Simulation summary

compound & space group & system & functional & PM-state E$_{gap}$ (DMFT) [eV] \\
\hline
Mn2FeB2 & I-4m2 & double counting: fixed, kelvin: 600 & r2SCAN+DMFT at 600 K with a fixed double counting, paramagnetic & 0.0 \\